wurtzite aluminium nitride, vacant aluminum site paired with a zinc-on-aluminum substitution, charge 0, spin 1, about Cs symmetry, nucleus: Al with 4 N at 1.85 to 1.90 Å, 4.66 Å from the atom with the most spin, mean of 2 alike by DD-PBE0 on HSE06 geometries (remark: the ground state is unsure; may be spin-contaminated) → quadrupole coupling constant C_Q(²⁷Al) 3.08 MHz, net spin within the atom's Voronoi cell -0.004 electrons
theta-aluminum(III) oxide, vacant aluminum site paired with a nitrogen-on-oxygen substitution, charge +1, spin 1/2, on the Al site with 4 O at a mean 1.77 Å and the O site with 3 Al at a mean 1.83 Å, about C1 symmetry, nucleus: Al with 6 O at 1.83 to 2.07 Å, 3.12 Å from the atom with the most spin by PBEsol on HSE06 geometries → quadrupole coupling constant C_Q(²⁷Al) 7.43 MHz, net spin within the atom's Voronoi cell 0.013 electrons